First-principles data

CdZnO2 (P-4m2)
functional: WC
compression modulus: 127 GPa